Relaxed structures from a DFT study of interstitial Cu at the Frank partial of vacancy type in Si (Fd-3m)

They can include metastable forms and reference structures, such as a clean host or a free molecule. Learned potentials proposed many of the starting structures, and made any amorphous part.

The defect in the dipole's cell (CuSi616, charge +1), relaxed in r2SCAN:
617
Lattice="21.269 -20.057 -2.2998 19.0102 20.057 1.6686 0 0 15.3992" pbc="T T T"
Si 31.866 -7.053 -0.557
Si 34.045 -6.056 -0.59
Si 34.061 -3.662 -0.615
Si 29.59 -3.245 -0.603
Si 36.292 -2.791 -0.623
Si 23.001 -13.384 -0.361
Si 23.028 -11.033 -0.365
Si 29.717 -10.595 -0.447
Si 25.257 -10.164 -0.394
Si 25.284 -7.808 -0.394
Si 20.738 -7.295 -0.356
Si 27.475 -6.815 -0.433
Si 20.729 -4.987 -0.35
Si 27.486 -4.445 -0.416
Si 22.93 -4.208 -0.36
Si 18.591 -1.135 -0.364
Si 18.447 -17.277 -0.338
Si 20.719 -16.523 -0.347
Si 20.746 -14.173 -0.341
Si 16.194 -13.319 -0.303
Si 16.203 -10.956 -0.294
Si 18.485 -10.339 -0.329
Si 18.499 -8.02 -0.335
Si 14.02 -6.879 -0.293
Si 14.035 -4.546 -0.328
Si 16.34 -4.169 -0.342
Si 22.75 -1.927 -0.289
Si 11.762 -9.709 -0.194
Si 11.73 -7.321 -0.163
Si 24.861 -1.105 -0.209
Si 7.36 -6.05 -0.084
Si 24.856 1.163 -0.129
Si 7.394 -3.632 -0.044
Si 9.663 -2.883 -0.048
Si 2.825 -0.381 0.041
Si 27.156 1.389 0.044
Si 7.315 0.44 0.129
Si 9.55 -0.346 0.24
Si 30.781 0.278 1.088
Si 33.016 -0.448 1.187
Si 30.748 -3.903 1.34
Si 32.929 -2.883 1.309
Si 13.177 -1.366 1.279
Si 39.712 -0.38 1.303
Si 37.466 0.395 1.28
Si 30.726 -6.332 1.375
Si 15.454 -1.137 1.436
Si 30.628 2.961 1.37
Si 32.907 3.664 1.355
Si 32.928 6.085 1.409
Si 26.373 -13.256 1.537
Si 26.399 -10.88 1.526
Si 28.58 -9.882 1.486
Si 28.616 -7.494 1.482
Si 24.123 -7.138 1.539
Si 26.305 -3.864 1.536
Si 15.428 1.128 1.533
Si 28.546 7.377 1.501
Si 28.521 9.761 1.521
Si 21.867 -17.287 1.575
Si 24.125 -16.488 1.568
Si 17.324 -14.124 1.614
Si 24.145 -14.125 1.561
Si 19.601 -13.422 1.589
Si 19.626 -11.083 1.591
Si 21.88 -10.315 1.565
Si 15.111 -10.095 1.639
Si 21.896 -7.983 1.564
Si 15.107 -7.75 1.626
Si 17.397 -7.242 1.593
Si 17.416 -4.944 1.583
Si 24.117 -4.811 1.556
Si 19.634 -4.226 1.578
Si 12.966 -3.654 1.595
Si 19.603 -1.92 1.57
Si 21.745 -1.148 1.634
Si 17.536 1.95 1.608
Si 26.26 6.913 1.614
Si 21.801 10.359 1.649
Si 24.082 10.981 1.615
Si 24.097 13.343 1.624
Si 12.837 -10.643 1.712
Si 26.061 -1.577 1.72
Si 21.706 1.152 1.675
Si 17.355 4.228 1.681
Si 23.932 4.193 1.667
Si 12.774 4.423 1.74
Si 26.232 4.58 1.664
Si 19.554 5.007 1.672
Si 19.546 7.313 1.676
Si 14.993 7.807 1.714
Si 21.784 8.041 1.656
Si 15.026 10.167 1.714
Si 17.253 11.042 1.685
Si 17.285 13.394 1.681
Si 19.54 14.186 1.661
Si 19.569 16.537 1.667
Si 21.842 17.292 1.659
Si 8.414 -6.991 1.826
Si 10.659 -6.366 1.787
Si 10.662 -3.948 1.836
Si 23.852 1.92 1.779
Si 12.803 6.801 1.753
Si 10.568 10.599 1.767
Si 3.981 -3.552 1.909
Si 6.25 -2.801 1.898
Si 3.998 2.801 1.943
Si 10.693 3.148 1.932
Si 6.233 3.662 1.935
Si 6.243 6.056 1.909
Si 8.421 7.058 1.878
Si 6.199 -0.388 2.029
Si 27.669 0.129 2.031
Si 3.963 0.408 1.978
Si 10.567 0.683 2.222
Si 29.7 -0.671 2.95
Si 12.603 -0.118 3.147
Si 34.097 0.404 3.148
Si 34.059 -3.658 3.242
Si 29.585 -3.145 3.241
Si 36.291 -2.79 3.228
Si 36.331 -0.396 3.193
Si 31.868 -7.056 3.299
Si 34.044 -6.053 3.262
Si 34.034 2.818 3.271
Si 36.305 3.569 3.259
Si 29.604 3.978 3.347
Si 31.87 7.024 3.35
Si 29.718 -10.595 3.405
Si 27.48 -6.796 3.417
Si 27.506 -4.418 3.433
Si 16.45 -1.901 3.381
Si 29.625 6.401 3.386
Si 18.443 -17.277 3.51
Si 20.717 -16.522 3.502
Si 20.746 -14.172 3.509
Si 23.001 -13.383 3.488
Si 16.188 -13.322 3.546
Si 23.03 -11.031 3.485
Si 18.482 -10.342 3.521
Si 25.259 -10.158 3.456
Si 18.496 -8.023 3.514
Si 25.289 -7.799 3.456
Si 20.735 -7.299 3.494
Si 20.724 -4.993 3.5
Si 14.035 -4.547 3.521
Si 16.34 -4.17 3.507
Si 22.924 -4.217 3.491
Si 18.592 -1.136 3.485
Si 18.547 1.164 3.533
Si 14.22 1.584 3.452
Si 25.173 7.776 3.546
Si 25.173 10.12 3.532
Si 27.444 10.68 3.464
Si 16.2 -10.96 3.555
Si 14.019 -6.881 3.557
Si 22.745 -1.938 3.562
Si 24.852 -1.115 3.639
Si 20.691 1.937 3.594
Si 27.304 3.674 3.58
Si 13.972 3.87 3.64
Si 20.645 4.243 3.594
Si 16.161 4.821 3.616
Si 22.86 4.965 3.592
Si 16.159 7.148 3.631
Si 22.885 7.262 3.577
Si 18.385 7.996 3.606
Si 18.405 10.328 3.605
Si 13.885 10.885 3.645
Si 20.658 11.099 3.58
Si 13.915 13.261 3.634
Si 20.686 13.438 3.581
Si 16.141 14.136 3.609
Si 22.962 14.142 3.557
Si 16.164 16.499 3.603
Si 18.421 17.3 3.595
Si 11.761 -9.713 3.654
Si 11.729 -7.325 3.686
Si 24.828 1.151 3.734
Si 11.668 7.494 3.691
Si 11.706 9.884 3.686
Si 7.36 -6.05 3.767
Si 7.394 -3.632 3.807
Si 9.663 -2.883 3.802
Si 9.562 6.326 3.801
Si 2.825 -0.381 3.892
Si 0.579 0.393 3.868
Si 27.103 1.384 3.897
Si 7.368 2.877 3.863
Si 9.549 3.895 3.851
Si 7.315 0.44 3.979
Si 9.551 -0.346 4.091
Si 30.74 0.362 4.924
Si 32.972 -0.43 5.04
Si 13.177 -1.367 5.128
Si 37.465 0.396 5.13
Si 30.722 -6.317 5.219
Si 30.737 -3.884 5.172
Si 32.918 -2.867 5.157
Si 39.711 -0.38 5.153
Si 30.621 2.903 5.217
Si 32.889 3.656 5.212
Si 28.58 -9.878 5.335
Si 28.617 -7.488 5.329
Si 15.455 -1.138 5.285
Si 32.924 6.075 5.256
Si 28.552 7.354 5.337
Si 21.866 -17.286 5.424
Si 24.124 -16.487 5.418
Si 24.145 -14.124 5.41
Si 19.6 -13.422 5.438
Si 26.373 -13.254 5.387
Si 19.625 -11.083 5.44
Si 26.4 -10.877 5.375
Si 21.879 -10.315 5.414
Si 21.897 -7.983 5.414
Si 17.396 -7.243 5.442
Si 24.124 -7.137 5.389
Si 17.415 -4.945 5.433
Si 24.12 -4.81 5.405
Si 19.632 -4.227 5.428
Si 26.308 -3.859 5.381
Si 12.966 -3.655 5.445
Si 19.601 -1.922 5.419
Si 15.431 1.127 5.38
Si 28.523 9.744 5.366
Si 17.322 -14.124 5.462
Si 15.11 -10.096 5.488
Si 15.106 -7.751 5.476
Si 21.742 -1.149 5.482
Si 21.691 1.151 5.533
Si 17.54 1.949 5.454
Si 17.355 4.227 5.53
Si 23.94 4.187 5.514
Si 26.243 4.571 5.504
Si 19.553 5.006 5.522
Si 26.264 6.904 5.463
Si 19.547 7.313 5.526
Si 21.785 8.04 5.506
Si 21.801 10.359 5.499
Si 17.253 11.042 5.535
Si 24.082 10.98 5.466
Si 24.097 13.342 5.474
Si 17.285 13.395 5.532
Si 19.54 14.187 5.511
Si 19.569 16.537 5.517
Si 21.842 17.292 5.51
Si 12.837 -10.646 5.56
Si 10.659 -6.368 5.636
Si 26.062 -1.573 5.566
Si 23.831 1.917 5.636
Si 12.774 4.423 5.59
Si 12.803 6.801 5.604
Si 14.993 7.807 5.564
Si 15.026 10.167 5.565
Si 10.569 10.598 5.619
Si 8.415 -6.996 5.673
Si 10.662 -3.949 5.685
Si 6.25 -2.8 5.748
Si 8.421 7.058 5.728
Si 3.981 -3.552 5.759
Si 3.962 0.408 5.829
Si 3.998 2.802 5.793
Si 10.693 3.149 5.782
Si 6.233 3.662 5.785
Si 6.243 6.056 5.76
Si 6.199 -0.387 5.878
Si 27.678 0.13 5.874
Si 10.568 0.683 6.072
Si 29.718 -0.669 6.79
Si 36.324 -0.395 7.041
Si 12.605 -0.117 6.996
Si 34.087 0.404 6.99
Si 31.864 -7.048 7.143
Si 34.042 -6.047 7.11
Si 34.053 -3.652 7.086
Si 29.59 -3.136 7.088
Si 36.287 -2.789 7.077
Si 34.033 2.818 7.12
Si 36.304 3.569 7.11
Si 16.449 -1.901 7.231
Si 29.619 3.975 7.184
Si 29.625 6.395 7.234
Si 31.869 7.022 7.196
Si 23.002 -13.382 7.338
Si 23.031 -11.03 7.334
Si 29.717 -10.593 7.253
Si 25.259 -10.157 7.305
Si 25.291 -7.798 7.305
Si 20.735 -7.299 7.343
Si 27.481 -6.792 7.266
Si 20.725 -4.993 7.349
Si 27.51 -4.413 7.28
Si 22.925 -4.216 7.339
Si 18.59 -1.136 7.335
Si 14.224 1.584 7.301
Si 27.446 10.672 7.309
Si 18.443 -17.277 7.359
Si 20.717 -16.522 7.352
Si 20.746 -14.172 7.358
Si 16.189 -13.322 7.395
Si 16.201 -10.96 7.404
Si 18.483 -10.342 7.37
Si 18.496 -8.023 7.364
Si 14.018 -6.882 7.406
Si 14.034 -4.548 7.371
Si 16.339 -4.171 7.357
Si 22.745 -1.938 7.411
Si 18.538 1.163 7.386
Si 20.679 1.936 7.448
Si 27.317 3.674 7.426
Si 20.647 4.242 7.443
Si 22.863 4.962 7.438
Si 22.887 7.26 7.427
Si 25.175 7.772 7.394
Si 25.174 10.116 7.382
Si 20.658 11.099 7.429
Si 20.686 13.438 7.431
Si 22.962 14.142 7.407
Si 18.42 17.3 7.445
Si 11.76 -9.714 7.502
Si 11.729 -7.325 7.535
Si 24.851 -1.114 7.484
Si 13.973 3.869 7.489
Si 16.161 4.82 7.465
Si 16.16 7.147 7.481
Si 11.668 7.494 7.542
Si 18.385 7.996 7.456
Si 11.706 9.884 7.537
Si 18.405 10.328 7.455
Si 13.885 10.885 7.495
Si 13.915 13.262 7.485
Si 16.141 14.136 7.46
Si 16.164 16.5 7.453
Si 7.36 -6.05 7.613
Si 24.828 1.151 7.58
Si 7.394 -3.633 7.655
Si 9.664 -2.884 7.651
Si 2.824 -0.381 7.742
Si 0.578 0.394 7.718
Si 27.105 1.386 7.736
Si 7.369 2.877 7.713
Si 9.549 3.895 7.701
Si 9.562 6.326 7.652
Si 7.315 0.44 7.829
Si 9.551 -0.346 7.94
Si 30.74 0.365 8.771
Si 32.972 -0.428 8.889
Si 30.736 -3.883 9.018
Si 32.917 -2.865 9.007
Si 13.177 -1.366 8.978
Si 39.708 -0.38 9.002
Si 37.461 0.396 8.978
Si 30.721 -6.317 9.069
Si 15.455 -1.137 9.136
Si 30.622 2.905 9.065
Si 32.889 3.658 9.062
Si 32.924 6.076 9.103
Si 26.373 -13.254 9.236
Si 26.4 -10.877 9.224
Si 28.579 -9.878 9.184
Si 28.616 -7.488 9.177
Si 24.124 -7.137 9.238
Si 26.308 -3.861 9.228
Si 15.429 1.128 9.233
Si 28.552 7.354 9.181
Si 28.523 9.743 9.215
Si 21.867 -17.286 9.273
Si 24.125 -16.487 9.267
Si 17.324 -14.123 9.311
Si 24.145 -14.124 9.26
Si 19.601 -13.422 9.287
Si 19.626 -11.083 9.289
Si 21.88 -10.315 9.264
Si 15.111 -10.095 9.337
Si 21.897 -7.983 9.263
Si 15.106 -7.751 9.325
Si 17.396 -7.243 9.292
Si 17.415 -4.945 9.282
Si 24.119 -4.811 9.253
Si 19.633 -4.227 9.277
Si 12.966 -3.654 9.294
Si 19.601 -1.922 9.269
Si 21.742 -1.15 9.331
Si 17.537 1.95 9.308
Si 26.244 4.567 9.347
Si 26.264 6.902 9.313
Si 21.801 10.359 9.348
Si 24.082 10.98 9.314
Si 24.097 13.342 9.323
Si 12.836 -10.643 9.409
Si 26.057 -1.577 9.413
Si 21.691 1.15 9.383
Si 17.355 4.228 9.38
Si 23.94 4.186 9.362
Si 12.774 4.422 9.439
Si 19.554 5.007 9.37
Si 19.547 7.313 9.376
Si 14.993 7.807 9.414
Si 21.785 8.04 9.354
Si 15.026 10.166 9.414
Si 17.254 11.042 9.385
Si 17.285 13.394 9.381
Si 19.54 14.187 9.361
Si 19.569 16.537 9.367
Si 21.842 17.292 9.359
Si 8.414 -6.992 9.521
Si 10.659 -6.367 9.485
Si 10.663 -3.948 9.535
Si 23.832 1.916 9.484
Si 12.803 6.8 9.453
Si 10.567 10.603 9.467
Si 3.981 -3.552 9.608
Si 6.25 -2.801 9.597
Si 3.999 2.802 9.642
Si 10.693 3.148 9.632
Si 6.233 3.662 9.634
Si 6.243 6.057 9.609
Si 8.421 7.059 9.577
Si 6.2 -0.388 9.728
Si 27.668 0.128 9.712
Si 3.963 0.408 9.678
Si 10.567 0.683 9.921
Si 29.703 -0.676 10.622
Si 12.603 -0.119 10.846
Si 34.087 0.405 10.839
Si 34.056 -3.656 10.931
Si 29.585 -3.145 10.937
Si 36.289 -2.79 10.926
Si 36.324 -0.395 10.891
Si 31.868 -7.056 10.987
Si 34.043 -6.051 10.959
Si 34.034 2.82 10.967
Si 36.306 3.57 10.96
Si 29.597 3.98 11.018
Si 31.87 7.024 11.043
Si 29.718 -10.595 11.101
Si 27.48 -6.796 11.115
Si 27.506 -4.418 11.128
Si 16.45 -1.9 11.081
Si 29.625 6.401 11.082
Si 18.447 -17.277 11.207
Si 20.72 -16.522 11.201
Si 20.746 -14.172 11.207
Si 23.002 -13.382 11.188
Si 16.197 -13.316 11.245
Si 23.03 -11.03 11.184
Si 18.485 -10.339 11.22
Si 25.259 -10.158 11.155
Si 18.497 -8.021 11.213
Si 25.289 -7.799 11.155
Si 20.736 -7.298 11.193
Si 20.725 -4.992 11.198
Si 14.035 -4.546 11.221
Si 16.34 -4.17 11.207
Si 22.925 -4.217 11.188
Si 18.591 -1.135 11.185
Si 18.542 1.164 11.237
Si 14.22 1.584 11.152
Si 25.174 7.774 11.241
Si 25.173 10.118 11.231
Si 27.444 10.679 11.154
Si 16.203 -10.954 11.254
Si 14.02 -6.88 11.256
Si 22.742 -1.939 11.261
Si 24.85 -1.117 11.333
Si 20.684 1.937 11.299
Si 27.302 3.667 11.277
Si 13.973 3.869 11.34
Si 20.646 4.243 11.292
Si 16.161 4.82 11.315
Si 22.863 4.964 11.284
Si 16.159 7.147 11.331
Si 22.886 7.262 11.276
Si 18.385 7.996 11.305
Si 18.405 10.328 11.305
Si 13.885 10.886 11.344
Si 20.658 11.099 11.278
Si 13.914 13.262 11.331
Si 20.686 13.438 11.281
Si 16.14 14.136 11.308
Si 22.962 14.142 11.256
Si 16.163 16.5 11.3
Si 18.419 17.3 11.294
Si 11.762 -9.71 11.351
Si 11.73 -7.322 11.385
Si 24.825 1.148 11.429
Si 11.668 7.494 11.39
Si 11.706 9.883 11.383
Si 7.36 -6.05 11.464
Si 7.394 -3.633 11.505
Si 9.663 -2.884 11.501
Si 9.562 6.325 11.5
Si 2.825 -0.381 11.59
Si 0.579 0.394 11.565
Si 27.103 1.375 11.582
Si 7.368 2.876 11.562
Si 9.549 3.895 11.55
Si 7.315 0.44 11.678
Si 9.55 -0.346 11.79
Si 30.746 0.288 12.622
Si 32.994 -0.44 12.746
Si 13.177 -1.367 12.828
Si 37.466 0.396 12.825
Si 30.726 -6.333 12.914
Si 30.745 -3.904 12.856
Si 32.925 -2.878 12.858
Si 39.712 -0.38 12.851
Si 30.636 2.996 12.915
Si 32.918 3.673 12.92
Si 28.58 -9.882 13.033
Si 28.615 -7.494 13.026
Si 15.454 -1.137 12.985
Si 32.932 6.09 12.952
Si 28.546 7.372 13.021
Si 21.867 -17.287 13.124
Si 24.125 -16.488 13.117
Si 24.145 -14.125 13.11
Si 19.602 -13.421 13.138
Si 26.373 -13.256 13.086
Si 19.626 -11.083 13.14
Si 26.399 -10.88 13.074
Si 21.88 -10.315 13.114
Si 21.896 -7.983 13.113
Si 17.399 -7.239 13.142
Si 24.122 -7.14 13.088
Si 17.417 -4.942 13.132
Si 24.116 -4.813 13.104
Si 19.635 -4.225 13.127
Si 26.306 -3.87 13.078
Si 12.966 -3.655 13.144
Si 19.602 -1.919 13.12
Si 15.428 1.128 13.082
Si 28.521 9.757 13.061
Si 17.325 -14.122 13.162
Si 15.117 -10.087 13.188
Si 15.11 -7.744 13.176
Si 21.744 -1.147 13.182
Si 21.695 1.152 13.235
Si 17.536 1.95 13.157
Si 17.355 4.228 13.23
Si 23.936 4.192 13.211
Si 26.238 4.575 13.194
Si 19.554 5.007 13.22
Si 26.261 6.91 13.163
Si 19.546 7.313 13.225
Si 21.784 8.041 13.204
Si 21.801 10.359 13.198
Si 17.253 11.042 13.234
Si 24.082 10.981 13.163
Si 24.097 13.343 13.173
Si 17.285 13.395 13.23
Si 19.54 14.187 13.21
Si 19.569 16.537 13.216
Si 21.842 17.292 13.209
Si 12.843 -10.629 13.26
Si 10.659 -6.367 13.336
Si 26.044 -1.587 13.267
Si 23.839 1.921 13.334
Si 12.774 4.423 13.289
Si 12.803 6.801 13.303
Si 14.993 7.807 13.263
Si 15.026 10.166 13.263
Si 10.569 10.598 13.314
Si 8.414 -6.992 13.373
Si 10.662 -3.948 13.385
Si 6.25 -2.801 13.447
Si 8.421 7.058 13.426
Si 3.981 -3.552 13.458
Si 3.962 0.408 13.527
Si 3.999 2.801 13.492
Si 10.693 3.148 13.482
Si 6.233 3.662 13.484
Si 6.243 6.056 13.458
Si 6.199 -0.388 13.578
Si 27.681 0.113 13.56
Si 10.567 0.683 13.771
Si 29.706 -0.81 14.434
Si 36.336 -0.397 14.74
Si 12.603 -0.118 14.696
Si 34.103 0.404 14.687
Cu 29.856 1.608 14.712
Si 34.047 2.818 14.822
Si 36.315 3.571 14.81
Si 16.45 -1.9 14.931
Si 29.592 4.087 14.913
Si 29.632 6.489 14.939
Si 31.891 7.04 14.897
Si 14.22 1.584 15.002
Si 27.444 10.678 15.008
Si 18.54 1.164 15.086
Si 20.682 1.938 15.148
Si 27.297 3.706 15.134
Si 20.646 4.243 15.142
Si 22.862 4.965 15.137
Si 22.884 7.263 15.126
Si 25.172 7.777 15.093
Si 25.172 10.121 15.081
Si 20.658 11.099 15.128
Si 20.686 13.438 15.13
Si 22.962 14.142 15.106
Si 16.164 16.499 15.15
Si 18.421 17.3 15.144
Si 13.972 3.87 15.189
Si 16.161 4.821 15.165
Si 16.159 7.148 15.18
Si 11.668 7.494 15.24
Si 18.385 7.996 15.155
Si 11.705 9.884 15.234
Si 18.405 10.328 15.155
Si 13.885 10.884 15.193
Si 13.915 13.26 15.181
Si 16.141 14.136 15.158
Si 0.579 0.393 15.416
Si 7.368 2.877 15.412
Si 9.549 3.895 15.4
Si 9.561 6.326 15.35
